Task: estimate the PBEsol result for a Be1 Mo1 Si1(110) slab [Fdd2, orthorhombic].
Answer: surface energy 2.3 J/m²

Q: What does r2SCAN give for the (10-10) surface of ThNb3O6 [P6322]?
A: The surface energy is 1.4 J/m².

Q: What does r2SCAN give for a B2 Be1 P4 Si1(114) slab [I-4, tetragonal] (remark: may be polar)?
A: The surface energy is 1.7 J/m².

Q: What does r²SCAN+rVV10 give for the (01-1) surface of Tl2PtAs4Se8 [P-1]?
A: The surface energy is 0.3 J/m².

Q: What does r2SCAN give for a Si1 Tc2 Ti1(210) slab [Fm-3m, cubic]?
A: The surface energy is 2.4 J/m².

Q: What does r2SCAN give for a Mo2 V1(02-21) slab [P-3m1, trigonal]?
A: The surface energy is 3.3 J/m².

Task: estimate the r²SCAN+rVV10 result for the (20-21) facet of NF<sub>3</sub> (nitrogen trifluoride) [P6<sub>3</sub>, hexagonal].
Answer: surface energy 0.1 J/m²

Q: What does r2SCAN give for a Ba2 N2 Zn1(101) slab [I4/mmm, tetragonal]?
A: The surface energy is 0.6 J/m².